mBJ run on Al2NP [R3m], neutral P-on-Al antisite (4-fold site), 28-atom cell (remark: doubtful) finished: net spin magnetic moment per cell = 0.100 μ_B, maximum spin magnetic moment on a single atom = 0.004 μ_B
DFT-PBE run on ScGa2AlO6 [R3, no. 146], substitutional nitrogen on the oxygen site (NO) (site 2 of 2), N doping level: 16.7% finished: net spin magnetic moment per cell = 1 μ_B, maximum spin magnetic moment on a single atom = 0.557 μ_B
DFT-r2SCAN run on magnesium boron nitride [P6_3/mmc, no. 194], substitutional silicon on the boron site (SiB), sublattice concentration 1/8 finished: net spin magnetic moment per cell = 1 μ_B, maximum spin magnetic moment on a single atom = 0.125 μ_B
DFT-PBEsol run on indium monotelluride, substitutional mercury on the indium site (HgIn) in a sheet, sublattice concentration 1/18 (remark: doubtful) finished: net spin magnetic moment per cell = 0.500 μ_B, maximum spin magnetic moment on a single atom = 0.028 μ_B
AM05 run on In3Al2N5 [R3m, no. 160], substitutional lead on the indium site (PbIn) (site 2 of 3), sublattice concentration 1/12 (remark: doubtful: the moment doesn't fit the electron count, so bands are partly filled on this k-mesh) finished: net spin magnetic moment per cell = 0.707 μ_B, maximum spin magnetic moment on a single atom = 0.142 μ_B
DFT-PBE run on K4HgP2 [R-3m, no. 166], neutral mercury-site vacancy (VHg), 28 atoms per supercell finished: net spin magnetic moment per cell = 2 μ_B
DFT-PBEsol run on barium manganate(V) [R-3m, no. 166], substitutional chromium on the manganese site (CrMn), sublattice concentration 1/4 finished: net spin magnetic moment per cell = 7 μ_B, maximum spin magnetic moment on a single atom = 1.584 μ_B
HSEsol run on SiGe [P3m1, no. 156], substitutional phosphorus on the silicon site (PSi) (next to 3 Ge and 1 Si), sublattice concentration 1/12 (remark: doubtful) finished: net spin magnetic moment per cell = 0.500 μ_B, maximum spin magnetic moment on a single atom = 0.007 μ_B
DFT-HSE06 run on Li8P2BrCl [P2/m, no. 10], neutral phosphorus-site vacancy (VP) (site 2 of 2), 24 atoms per supercell (remark: doubtful) finished: net spin magnetic moment per cell = 0.500 μ_B, maximum spin magnetic moment on a single atom = 0.007 μ_B
DFT (LDA) run on silver bifluoride [R-3m, no. 166], substitutional manganese on the silver site (MnAg), sublattice concentration 1/8 (remark: doubtful: the moment doesn't fit the electron count, so bands are partly filled on this k-mesh) finished: net spin magnetic moment per cell = 5.074 μ_B, maximum spin magnetic moment on a single atom = 4.861 μ_B
r2SCAN+rVV10 run on SnGeO4 [Cmmm, no. 65], neutral tin-site vacancy (VSn), 24 atoms per supercell finished: net spin magnetic moment per cell = 4 μ_B, maximum spin magnetic moment on a single atom = 0.663 μ_B
DFT-r2SCAN run on Cd5ZnO6 [P-3m1, no. 164], neutral oxygen-site vacancy (VO) (site 3 of 3), 36 atoms per supercell (remark: doubtful) finished: net spin magnetic moment per cell = 0.125 μ_B, maximum spin magnetic moment on a single atom = 0.012 μ_B
DFT-PBE run on Al4PAs2Sb [P3m1, no. 156], neutral aluminum-site vacancy (VAl) (next to 4 As), 32 atoms per supercell (remark: doubtful: the moment doesn't fit the electron count, so bands are partly filled on this k-mesh) finished: net spin magnetic moment per cell = 0.787 μ_B, maximum spin magnetic moment on a single atom = 0.186 μ_B
DFT-PBEsol run on beta-germanium nitride, neutral nitrogen-site vacancy (VN) (site 2 of 2), 28 atoms per supercell (remark: doubtful) finished: net spin magnetic moment per cell = 0.485 μ_B, maximum spin magnetic moment on a single atom = 0.040 μ_B
DFT-PBEsol run on CoNiAl [P3m1, no. 156], neutral nickel on the cobalt site (NiCo), 27 atoms per supercell (remark: doubtful) finished: net spin magnetic moment per cell = 8.932 μ_B
mBJ run on SnSiO4 [P2, no. 3], substitutional nitrogen on the oxygen site (NO) (site 2 of 6), N doping level: 8.33% finished: net spin magnetic moment per cell = 1 μ_B, maximum spin magnetic moment on a single atom = 0.640 μ_B
DFT-PBEsol run on GaAlO3 [R32, no. 155], substitutional cerium on the aluminum site (CeAl), sublattice concentration 1/8 finished: net spin magnetic moment per cell = 0.926 μ_B, maximum spin magnetic moment on a single atom = 0.781 μ_B
DFT-PBEsol run on manganese sulfide [R-3m, no. 166], neutral sulfur-site vacancy (VS), 28 atoms per supercell finished: net spin magnetic moment per cell = 0.000 μ_B, maximum spin magnetic moment on a single atom = 4.053 μ_B
DFT-PBE run on RuGeS [Pmn2_1, no. 31], substitutional aluminum on the germanium site (AlGe), sublattice concentration 1/8 finished: net spin magnetic moment per cell = 0.916 μ_B, maximum spin magnetic moment on a single atom = 0.154 μ_B
DFT-r2SCAN run on Mn5O8 [C2/m, no. 12], neutral manganese-site vacancy (VMn) (site 1 of 3), 26 atoms per supercell (remark: doubtful: this method may have relaxed the cell to another structure than the given one) finished: net spin magnetic moment per cell = 5 μ_B, maximum spin magnetic moment on a single atom = 3.770 μ_B
PBE+D3(BJ) run on WSSe [P-6m2, no. 187], neutral tungsten-site vacancy (VW) (next to 6 Se), 24 atoms per supercell (remark: doubtful) finished: net spin magnetic moment per cell = 0.110 μ_B, maximum spin magnetic moment on a single atom = 0.010 μ_B
DFT-PBE run on SnSi3 [P3m1, no. 156], neutral tin-site vacancy (VSn), 36 atoms per supercell (remark: doubtful: the moment doesn't fit the electron count, so bands are partly filled on this k-mesh) finished: net spin magnetic moment per cell = 1.154 μ_B, maximum spin magnetic moment on a single atom = 0.153 μ_B
MS2 run on rubidium chloride [Cmmm, no. 65], substitutional barium on the rubidium site (BaRb), 25% Ba doping, -1.2% biaxial strain in the (110) plane (remark: doubtful) finished: net spin magnetic moment per cell = 0.966 μ_B
DFT-PBE run on delafossite LaCuO2 [R-3m], neutral Cu interstitial, under -1.5% of biaxial strain in the (0001) plane (on the ordered crystal's own axes), 28-atom cell finished: net spin magnetic moment per cell = 1 μ_B, maximum spin magnetic moment on a single atom = 0.098 μ_B
DFT-PBEsol run on SnSi5C6 [P3m1, no. 156], neutral silicon-site vacancy (VSi) (site 3 of 5), 36 atoms per supercell (remark: doubtful: the moment doesn't fit the electron count, so bands are partly filled on this k-mesh) finished: net spin magnetic moment per cell = 1.201 μ_B, maximum spin magnetic moment on a single atom = 0.244 μ_B
PBE+D3 run on Mg2ZnS3 [P-3m1, no. 164], substitutional aluminum on the zinc site (AlZn), sublattice concentration 1/4 (remark: doubtful) finished: net spin magnetic moment per cell = 0.327 μ_B, maximum spin magnetic moment on a single atom = 0.088 μ_B
DFT-r2SCAN run on AlInGa2S6 [R3, no. 146], substitutional germanium on the gallium site (GeGa) (site 1 of 2), sublattice concentration 1/6 (remark: doubtful: the moment doesn't fit the electron count, so bands are partly filled on this k-mesh) finished: net spin magnetic moment per cell = 0.876 μ_B, maximum spin magnetic moment on a single atom = 0.181 μ_B
DFT-PBE run on CaF2 [I4/mmm], Sc substituting for Ca, under +1% of biaxial strain in the (001) plane, 1 in 8 finished: net spin magnetic moment per cell = 0.989 μ_B, maximum spin magnetic moment on a single atom = 0.683 μ_B
DFT-PBE run on MgZn2S2Se [P3m1, no. 156], neutral magnesium-site vacancy (VMg), 24 atoms per supercell (remark: doubtful: the moment doesn't fit the electron count, so bands are partly filled on this k-mesh) finished: net spin magnetic moment per cell = 1.442 μ_B, maximum spin magnetic moment on a single atom = 0.188 μ_B
rev-vdW-DF2 run on WMo3Se2Te6 [P-6m2, no. 187], substitutional bromine on the selenium site (BrSe), sublattice concentration 1/6 (remark: doubtful) finished: net spin magnetic moment per cell = 0.358 μ_B, maximum spin magnetic moment on a single atom = 0.079 μ_B
PBEsol+U run on Zn4SeS3 [P-43m, no. 215], substitutional indium on the zinc site (InZn), sublattice concentration 1/16 finished: net spin magnetic moment per cell = 0.922 μ_B, maximum spin magnetic moment on a single atom = 0.217 μ_B
DFT-PBE run on tungsten dinitride [Fd-3m, no. 227], substitutional oxygen on the nitrogen site (ON), sublattice concentration 1/16 (remark: doubtful) finished: net spin magnetic moment per cell = 0.500 μ_B, maximum spin magnetic moment on a single atom = 0.059 μ_B